Formula; Space group; Theory; Result
orthorhombic F₆FeFrNi; No. 74; r2SCAN+U; "mean Bader basin volume V_Bader of Fr 40.6 Å³; mean Bader basin volume V_Bader of Ni 8.7 Å³; mean Bader basin volume V_Bader of Fe 7.2 Å³; mean Bader basin volume V_Bader of F 14.1 Å³"
tetragonal CsK₂S₄Sb; No. 121; r2SCAN+rVV10; "absolute value of the nuclear quadrupole coupling constant of potassium 5.00 MHz; highest ν_NQR(K) 2.50 MHz; Sb-site V_zz 1.81 ×10²¹ V/m²; η_Q(Sb) 0.00; absolute value of the nuclear quadrupole coupling constant of antimony 23.8 MHz; highest ν_NQR(Sb) 7.13 MHz"
hexagonal Ag₃GaMg₃Zn₂; No. 189; DFT-r2SCAN; enthalpy of formation -0.09 eV per atom
rhombohedral ClNbSe; No. 160; r2SCAN+rVV10; "average net Bader charge per Nb atom 1.37 e; average net Bader charge per Se atom -0.72 e; average net Bader charge per Cl atom -0.66 e"